Compound & Case & Functional & Remark & D(0 K) [eV] \\
\hline
splitting of InCl$_{2}$(OH$_{2}$)⁺ in vacuum into neutral InCl$_{2}$ and the H$_{2}$O cation & - & ωB97M-V//ωB97X-D3(BJ) & not checked against measurements & 5.87 \\
gas-phase dissociation MeCH=NH⁺ → CH2CHNH⁺ (rearranged) + H & parent molecule: ethanimine & ωB97M-V//ωB97X-D3(BJ) & not checked against measurements & 2.60 \\
the gas-phase dissociation GaHBr2⁺ → GaHBr + Br⁺ & - & ωB97M-V//ωB97X-D3(BJ) & not checked against measurements & 5.22 \\
gas-phase fragmentation of the TeI$_{2}$⁻ anion to I⁻ and neutral TeI & - & ωB97M-V//ωB97X-D3(BJ) & not checked against measurements & 1.10 \\
gas-phase dissociation PbH4⁺ (in loosely held pieces) → PbH3 + H⁺ & - & ωB97M-V//ωB97X-D3(BJ) & not checked against measurements & 7.95 \\
gas-phase dissociation Te(vinyl)2⁻ → Te(vinyl)⁻ + C2H3 & - & ωB97M-V//ωB97X-D3(BJ) & not checked against measurements; the ion is at best metastable & 0.34 \\
gas-phase dissociation GeH(OMe)⁻ → GeH⁻ + OCH3 & - & ωB97M-V//ωB97X-D3(BJ) & not checked against measurements & 3.23 \\
the gas-phase dissociation WCl2Br3⁺ → WClBr3 + Cl⁺ & - & ωB97M-V//ωB97X-D3(BJ) & not checked against measurements; far from the other functionals & 6.96 \\
dissociation of gas-phase AlCl(SH)⁺ into Al(SH)⁺ and Cl & - & ωB97M-V//ωB97X-D3(BJ) & not checked against measurements & 4.36 \\
the gas-phase dissociation SnHBr⁻ → SnBr + H⁻ & - & ωB97M-V//ωB97X-D3(BJ) & not checked against measurements & 3.21 \\
gas-phase dissociation BMe2(SiCl3)⁻ → BMe(SiCl3) + CH3⁻ & - & ωB97M-V//ωB97X-D3(BJ) & not checked against measurements & 5.36 \\
dissociation of gas-phase MgF$_{2}$⁺ into MgF⁺ and F & - & ωB97M-V//ωB97X-D3(BJ) & not checked against measurements; unsure, as CCSD(T) disagrees & 1.13 \\
the gas-phase dissociation CF3CN⁻ → CF3C⁻ + N & parent molecule: trifluoroacetonitrile & ωB97M-V//ωB97X-D3(BJ) & not checked against measurements & 6.77 \\
gas-phase release of a singly charged hydrogen cation from SnH$_{2}$Br⁺ to form SnHBr & - & ωB97M-V//ωB97X-D3(BJ) & not checked against measurements & 7.35 \\
gas-phase fragmentation of the PFCl⁻ anion to F⁻ and neutral PCl & - & ωB97M-V//ωB97X-D3(BJ) & not checked against measurements & 2.81 \\
gas-phase dissociation PCl2(SMe)⁺ → PCl(SMe)⁺ + Cl & - & ωB97M-V//ωB97X-D3(BJ) & not checked against measurements & 1.82 \\